Formula & Space group & Case & Functional & Remark & Calculated band gap [eV] & experiment \\
\hline
HfSnS3Se & Cm & -2.4% uniaxial deformation along [010], cell otherwise fixed & v2-sregTM & - & 0.00 & - \\
InNbS3 & P2_1/m & ε_biax = +1% in the (100) plane, all other strains zero & HSE06+D3(BJ) & - & 0.00 & - \\
VNbO4 & I-4m2 & - & r2SCAN meta-GGA & - & 0.00 & - \\
Pt2Ti3Al5 & P4/mmm & - & r2SCAN meta-GGA & - & 0.00 & - \\
Nb3VCo2Si4 & C2 & - & N12 & - & 0.00 & - \\
L21 MnCo2Al & - & - & r2SCAN meta-GGA & - & 0.00 & - \\
COS & R3m & +1% (10-10) biaxial strain & HSE06+D3 & - & 6.20 & - \\
RhSn2 & Cmce & +2% (010) biaxial strain & DFT (PBEsol) & - & 0.00 & unstrained RhSn2 (C16, I4/mcm): band gap 0 eV (a metal, no gap) \\
C6H4F8N2O6 & P-1 & +0.8% (100) biaxial strain & vdW-DF-C09 & - & 4.23 & - \\
NaAu5Zn & I-4m2 & keeping the SrAu5Zn lattice & LDA (VWN) & - & 0.00 & - \\
Pd5Ag & C2/m & - & r2SCAN+D3(BJ)-ATM & - & 0.00 & - \\
ordered AlP0.5As0.5 & Pmn2_1 & +2.4% uniaxial deformation along [010], cell otherwise fixed & GW (G0W0 from HSE06) & - & 2.32 & - \\
Ga3Al3As4Sb2 & P3m1 & - & HSE06 hybrid DFT & - & 0.59 & - \\
Ti2AlC MAX phase & - & ε_biax = +4.5% in the (10-10) plane, all other strains zero & HSE03 & - & 0.00 & unstrained Ti2AlC (MAX phase, P63/mmc): band gap 0 eV (a metal, no gap) \\
HfSiO4 & Cmmm & +2.4% biaxial strain in the (010) plane & DD-RSH-CAM & - & 4.66 & unstrained HfSiO4 (amorphous): band gap 6.0 eV \\
MnNi5Ga6 & Immm & -1% (001) biaxial strain & r2SCAN meta-GGA & not the ground state; doubtful: it relaxed to a cell whose proportions differ from the given one's by over 8% & 0.00 & - \\
Si2H2Cl4 & P2_1/c & - & MVS & - & 5.47 & - \\
Ni2CuIn2 & P-3m1 & +1.5% (0001) biaxial strain & optB88-vdW & - & 0.00 & - \\
TaTi2Se6 & C2/m & -3.6% biaxial strain in the (001) plane & r2SCAN+SOC & - & 0.00 & - \\
C13H10N4O5 & C2 & - & HSE06+D3 & - & 2.96 & - \\
Ba2AlP2 & Cmc2_1 & keeping the Ba2InP2 lattice & HSE06 hybrid DFT & - & 0.00 & - \\
VW3S7Te & P3m1 & - & DFT-LDA & - & 0.00 & - \\
Sn2Pb2GeSTe4 & Imm2 & +0.5% (001) biaxial strain & r2SCAN meta-GGA & - & 0.73 & - \\
InGaAl2O6 & Cm & - & r2SCAN+D3(BJ) & - & 3.21 & - \\
InGa3Al2As2Sb4 & P1 & -1% strain applied along the [010] axis & HSE12 & - & 1.28 & - \\
Fe3B & I-42m & -2.4% biaxial strain in the (100) plane & MVS & - & 0.00 & - \\
CO2 & Pa-3 & - & DSH & - & 12.32 & - \\
PbCrF6 & I4/m & - & HSEsol & - & 2.69 & - \\
PbMoO4 & I4_1/amd & - & r2SCAN+rVV10 & - & 3.08 & - \\
Cu5Pd & P4/mmm & - & DFT-LDA & - & 0.00 & - \\
B2 CoSi & - & -3% (001) biaxial strain & GW (G0W0 from PBEsol) & - & 0.00 & - \\
ordered SiAs0.5P0.5 & Amm2 & keeping the Ge2AsP lattice & BEEF-vdW & - & 0.00 & - \\